r²SCAN run on Ga2Zn5 [Ibam, No. 72] finished: V_zz(Ga) = 1.08 ×10²¹ V/m², η_Q(Ga) = 0.87, unsigned quadrupole coupling constant (QCC) of Ga = 4.48 MHz, highest-frequency Ga NQR line = 2.51 MHz
r²SCAN run on Ru2ZnSr3O9 [P21/c, No. 14] finished: calculated direct band gap = 1.31 eV
r²SCAN run on Zn4AuCu [C2/m, No. 12] finished: average Bader volume per Cu atom = 14.0 Å³, average Bader volume per Au atom = 21.8 Å³, average Bader volume per Zn atom = 13.8 Å³
GW (G0W0@r2SCAN) run on Cs4CaMg3F12 [R-3m] finished: calculated E_g = 11.6 eV